r²SCAN run on mercury beryllium selenide HgBeSe₂ (#122) finished: E_hull = 30 meV/atom, cohesive energy Ec = 2.90 eV/atom, crystal density = 6.82 g/cc, formation enthalpy with spin-orbit coupling = -0.578 eV/atom
r²SCAN run on yttrium indium oxide Y₄In₂O (#11), (010) slab, terminated by 2 Y, with Y₂In₂O beneath finished: work function Φ = 2.6 eV
r²SCAN run on L12 Cu₃Au, neutral Cu monovacancy (VCu), μ_Cu at the Cu-rich limit finished: E_f (unrelaxed) = 0.80 eV, change in net magnetic moment = 0.0 Bohr magnetons
r²SCAN run on Zr₀.₅Y₀.₅B₂ (#191), random solid solution finished: E_mix = 21.3 meV/atom, solid-solution interaction parameter W = 0.255 eV per shared site, crystal density = 5.54 g/cc, relative volume of mixing ΔV_mix/V_Vegard = -0.3 %
r2SCAN with HSE06 band edges run on gallium orthovanadate (#12), native O interstitial (Oᵢ), at the chemical potential limit most favorable to the defect finished: formation energy with the Fermi level at midgap = 2.75 eV
r²SCAN run on (101) manganese mononitride surface (#59), terminated by 3 Mn, with 2 N beneath finished: surface energy = 1.1 J/m2
r2SCAN+rVV10 run on chromium titanium sulfide CrTi₂S₆ (#12), (201̄) slab, terminated by 3 S, with CrTi₂ beneath finished: Cr magnetic moment (topmost sites, within atomic spheres) = 2.44 Bohr magnetons
r2SCAN+rVV10 with HSE06 band edges run on 2H-tungsten(IV) telluride, W-site Re (ReW) finished: N_unpaired (q = +1) = 0.00, N_unpaired (q = 0) = 1, N_unpaired (q = -1) = 0.00
r2SCAN+rVV10 run on Rb2GeS3 (C2/m), (11-1) surface, ending in Rb over S finished: theoretical surface band gap = 2.63 eV
r2SCAN+rVV10 with HSE06 band edges run on magnesium cadmium selenide MgCd₃Se₄ (#215), Cd monovacancy (VCd) finished: (1-/2-) defect level above the top of the valence band = 1.23 eV, (1-/2-) defect level below the bottom of the conduction band = 0.81 eV
r2SCAN with HSE06 band edges run on AgCuHgSiSe₄ (#82), Si monovacancy (VSi) (remark: further charges may be stable) finished: ZPL position for hole capture by a center of charge +1 = 0.55 eV, reorganisation energy λ for hole capture by a centre of charge +1 = 0.20 eV, average phonon energy ⟨ħω⟩ for hole trapping at a defect of charge +1 = 16 meV, lower-bound Huang-Rhys factor for capture of a hole by the defect with charge +1 = 12.2, classical barrier for nonradiative hole capture in charge state +1 = 0.16 eV, luminescence band maximum for radiative capture of a hole by the defect with charge +1 = 0.35 eV
HSE06 run on Y₃ONS₂ (#12), S monovacancy (VS), 4i Wyckoff site with reduced coordinates (0.22, 0, 0.15) (remark: further charges may be stable) finished: (2+/1+) defect level above the top of the valence band = 1.56 eV, (2+/1+) defect level below the bottom of the conduction band = 1.68 eV, (1+/0) defect level above the top of the valence band = 2.51 eV, (1+/0) defect level below the bottom of the conduction band = 0.73 eV